{"formula": "gas-phase reaction ZnMe2 + H2O → ZnMe(OH) + CH4", "xc": "transition-state theory on PBE0-D3(BJ)", "remark": "not checked against measurements; the barrier from the reactants' complex may be much higher", "log10 of the rate per molecule in s⁻¹ under 100 Pa of the co-reactant (200 °C)": -4.3, "log10 of the rate per molecule in s⁻¹ under 100 Pa of the co-reactant (300 °C)": -2.8, "log10 of the rate per molecule in s⁻¹ under 100 Pa of the co-reactant (400 °C)": -1.8}
{"formula": "amorphous Si3N4 with 4.3 NH2 and 4.3 NH per nm²", "case": "reaction N-H* + SiH(NMe2)3 → N-SiH(NMe2)2* + HNMe2 (SiH(NMe2)3 = tris(dimethylamino)silane), 1.16 nm² cell, gas at 10 Pa", "xc": "transition-state theory on HSE06-D3(BJ)//r2SCAN+rVV10", "remark": "r2SCAN+rVV10 missed its lab check on sticking probabilities; its edge-sharing tetrahedra may be unusually reactive; one patch of a glass that a learned potential made; the adsorbed and transition states count from slightly different forms of the surface; the slab has a lower form", "Arrhenius activation energy of the reaction from the adsorbed state (250 °C) [eV]": 1.23, "log10 of the rate constant of the reaction from the adsorbed state in s⁻¹ (250 °C)": -0.4}
{"formula": "B in hcp Ru at the symmetric tilt grain boundary with boundary plane (11-21) and rotation axis [1-100]", "case": "solute on the Ru site 0.5 Å away from the interface plane, boundary area of 0.84 nm² per solute atom", "xc": "r2SCAN meta-GGA", "remark": "this method missed its lab check", "segregation energy from an interstitial site in bulk Ru (negative if bound) [eV]": -0.07}
{"formula": "Ir", "sg": "Fm-3m, No. 225", "case": "La_Ir", "xc": "optB86b-vdW on r2SCAN geometries", "remark": "not checked against measurements; may not be converged with the cell's size", "solution energy (against bulk La) [eV]": 1.56}
{"formula": "substitutional Sb on the Ge site in a freestanding puckered GeS monolayer", "xc": "HSE06 hybrid DFT", "most stable charge with Fermi level in mid gap [e]": 1, "highest stable charge [e]": 1, "lowest stable charge [e]": -1}
{"formula": "(2×1)-reconstructed Si(100) with OH/H-capped dimers (one of each per dimer, every OH on the same side of the row) after OH→Cl exchange of 1.7 per nm²", "case": "periodic surface cell, 1.18 nm² in area", "xc": "HSE06//r2SCAN+rVV10", "remark": "r2SCAN+rVV10 missed its lab check on level shifts", "highest occupied level of the slab's upper half (relative to vacuum) [eV]": -5.82, "lowest unoccupied level of the slab's upper half (relative to vacuum) [eV]": -4.03}
{"formula": "gaseous MoH(CO)3⁺", "case": "singlet, cation of: tricarbonylhydridomolybdenum", "xc": "B2GP-PLYP-D3(BJ)//ωB97X-D3(BJ)", "electronic energy of the triplet relative to the singlet [eV]": 0.52}
{"formula": "the gas-phase addition MoO2I2 + BH3 → MoH(O)(BH2O)I2", "xc": "ωB97M-V//ωB97X-D3(BJ)", "Eckart tunneling factor at the highest transition state (100 °C)": 1, "Eckart tunneling factor at the highest transition state (200 °C)": 1, "Eckart tunneling factor at the highest transition state (300 °C)": 1, "Eckart tunneling factor at the highest transition state (400 °C)": 1}
{"formula": "cubic BAs", "sg": "F-43m", "case": "H on As's site, neutral, H relaxed off the site, 1e20 defects/cm³", "xc": "PBEsol (partly with r2SCAN force constants) + T-matrix and Boltzmann transport", "remark": "the same calculation in r2SCAN missed its lab check; from a small supercell, whose images affect the defect strongly", "lattice thermal conductivity at 300 K (free paths limited by boundaries to 20 nm) [W/(m K)]": 15.4, "lattice thermal conductivity at 300 K (free paths limited by boundaries to 100 nm) [W/(m K)]": 32.3, "lattice thermal conductivity at 300 K (free paths limited by boundaries to 1000 nm) [W/(m K)]": 52.0}
{"formula": "amorphous SiO2 surface with a coverage of 4.1 OH/nm²", "case": "etch step (*O)3SiF + Cl2(g) → (*O)2SiClF + *OCl (Cl2 breaking the Si-O back bond), 1.45 nm² slab cell, reaction at the Si with starting bonds of 1.58 Å to F and 1.60, 1.61 and 1.63 Å to O, of which the 1.63 Å one is cleaved", "xc": "HSE06-D3(BJ)//r2SCAN+rVV10 with a CCSD(T) cluster correction", "remark": "not checked against measurements; one patch of a glass that a learned potential made; one site of one small amorphous model; the reference surface relaxed to a lower form; the surface is metastable, as it has a lower form", "adsorption energy before reaction (negative if bound) [eV]": -0.44, "reaction energy (from the separated reactants to the product) [eV]": 0.72}
{"formula": "orthorhombic antipolar Hf0.5Zr0.5O2 (space group No. 61, Pbca) containing lanthanum on 6.25% of its cation sites and charge-balancing oxygen vacancies on 1.56% of its O sites", "case": "epitaxial constraint: polar phase (001), biaxial strain +2%, orientation of lowest energy for this phase, 1 SQS, Hf15Zr15La2O63", "xc": "DFT (PBEsol)", "remark": "not checked against measurements", "energy relative to the polar Pca21 film [meV per formula unit]": -15.9}
{"formula": "gaseous Ir(O)H", "case": "name: hydridooxoiridium", "xc": "binary-encounter-Bethe (BEB) theory on Hartree-Fock orbitals with an ωB97M-V threshold", "remark": "not checked against measurements; Hartree-Fock's electronic state may differ from DFT's", "total electron-impact ionization cross section at 70 eV [Å²]": 7.32, "total electron-impact ionization cross section at 100 eV [Å²]": 7.26, "total electron-impact ionization cross section at 200 eV [Å²]": 6.01, "total electron-impact ionization cross section at 500 eV [Å²]": 3.67, "total electron-impact ionization cross section at 1000 eV [Å²]": 2.26}